Calculations on the Si-terminated MoSi2(10-11) slab (hexagonal bulk structure) with SiI2 adsorbed with rev-vdW-DF2 (remark: the surface itself rearranges) yield a shortest bond from adsorbate I to surface Si of 2.79 Å, a shortest bond from adsorbate Si to surface Si of 2.38 Å, a shortest bond from adsorbate Si to surface Mo of 2.49 Å and a longest I-Si bond length within the adsorbate of 2.70 Å. Calculations on a freestanding (111)-oriented nonpolar Pbcn ZrO2 thin film with a thickness of 2 cation layers (pristine surface, indexed using lattice parameters 5.0, 5.6 and 5.2 Å) with HSE06 on r²SCAN+rVV10 geometries (remark: not checked against measurements; the Pbcn crystal isn't quite a minimum; it may have no barrier to the lower form; only metastable; the k-mesh can miss a band edge) yield an electron affinity (from the bulk band edge, mean of both faces) of 1.74 eV. With scalar-relativistic r²SCAN, we obtain for an isolated neutral N–Br atom pair (lowest electronic state found, classical scattering, repulsive part of the potential, Br projectile on a stationary N target, lab-frame energy) (remark: not checked against measurements) a nuclear stopping cross section (at 670 eV) of 429 eV Å², a nuclear stopping cross section (at 2011 eV) of 748 eV Å², a nuclear stopping cross section (at 6705 eV) of 1140 eV Å² and a nuclear stopping cross section (at 20114 eV) of 1490 eV Å². Calculations on interstitial N at the metastable form of the Σ5 (310)[001] symmetric tilt grain boundary in θ-CuAl2 (1 solute atom per 0.91 nm²) with PBEsol (remark: not checked against measurements; a lower structure may exist) yield a segregation energy from an interstitial site in bulk CuAl2 (negative if bound) (most stable site) of -0.41 eV. Calculations on the gas-phase dissociative ionization e⁻ + TeHPh → TePh⁺ + H + 2 e⁻ with PBE0-D3(BJ)//ωB97X-D3(BJ) (remark: not checked against measurements) yield a thermochemical threshold energy at 0 K of 10.40 eV. With r²SCAN on HSE06 geometries, we obtain for B on Si's site next to Pt on Si's site in diamond cubic Si (space group Fd-3m) (charge 0, spin 1/2, about C3v symmetry, nucleus: Pt with 1 B at 2.16 Å and 3 Si at 2.38 Å, part of the defect, 2.16 Å from the atom with the most spin) (remark: transition-metal guests' couplings missed their lab check; in a test radical the isotropic part was over 25% off the all-electron value) an isotropic ¹⁹⁵Pt hyperfine coupling a of 1152 MHz and an axial ¹⁹⁵Pt hyperfine coupling b (A∥ = a + 2b) of 241 MHz. Calculations on the gas-phase abstraction Rh(Me-amd)(CO)2 + H → Rh(CH3NC(CH2)NCH3)(CO)2 + H2 (Me-amd: N,N'-dimethylacetamidinate) with r²SCAN-D4//ωB97X-D3(BJ) (remark: the same calculation in ωB97M-V missed its lab check on activation energies) yield an activation enthalpy at 298 K (from separated reactants, doublet path) of 0.0 kJ/mol. Calculations on a pristine freestanding hexagonal SiO2 bilayer with one CO2 molecule on it with transition-state theory on RPBE-D3(0) on r²SCAN+rVV10 geometries (remark: not checked against measurements; rough, by a factor of ten or more; no tunnelling) yield a log10 of the rate of crossing the barrier through the sheet in s⁻¹ (per opening, from the gas at 1 bar, 25 °C) of -12.5 and a log10 of the rate of crossing the barrier through the sheet in s⁻¹ (per opening, from the gas at 1 bar, 400 °C) of -3.0. Calculations on a Vac(Al)-O(N) pair in AlN (charge +1, spin 3/2, about Cs symmetry, nucleus: O with 3 Al at 1.83 to 1.84 Å, part of the defect, 3.49 Å from the atom with the most spin) with HSE06 (remark: a state with opposed spins is lower; the ground state is unsure) yield a principal ¹⁷O hyperfine value (smallest in size) of -0.23 MHz, a principal ¹⁷O hyperfine value (middle in size) of -0.27 MHz, a principal ¹⁷O hyperfine value (largest in size) of -2.37 MHz and a core-polarization part of the isotropic ¹⁷O hyperfine coupling of 0.54 MHz. With LDA, we obtain for NaCl-type MgO with 4 Be substituted for Mg per 16 formula units (lowest arrangement found, stress-free, space group Pmn21, pseudocubic axes a ≤ b ≤ c, single domain at 0 K and fixed strain) (remark: not checked against measurements; r2SCAN+rVV10 misses the rise in permittivity seen in real (Be,Mg)O films) a permittivity between fields of ±1 MV/cm (along c) of 8.63, a polarization induced by 1 MV/cm (along c) of 0.68 μC/cm² and an energy density stored at 1 MV/cm (along c) of 0.34 J/cm³. With r2SCAN, we obtain for an unsaturated Ga bond with As_2O back-bonds near the interface of Al2O3 on cation-terminated In0.5Ga0.5As(001) (depth 0.3 Å in In0.5Ga0.5As from interface 2, between its lower cation-terminated (001) face and Al2O3) (remark: one site in one model; shallow levels aren't counted) a stable charge across the gap of In0.5Ga0.5As of 1 e. With ωB97M-V/SMD//B3LYP-D4 with 12 explicit outer waters, we obtain for the reaction of [Ba(H2O)9]²⁺ with NH3 in water to give [Ba(NH3)(H2O)8]²⁺ and H2O (remark: this method missed its lab check; the method's mean absolute error on like measurements is 1.8 log units) a log10 of the binding constant at 25 °C of -0.2 and a standard Gibbs energy of reaction at 25 °C of 1.1 kJ/mol.